Calculations on Y2ZnB2 in Cmmm with r2SCAN meta-GGA yield an absorption of a small sphere in water (400 to 700 nm) of 16 μm²/μm³ and an absorption of a small sphere in water (700 to 1350 nm) of 10 μm²/μm³.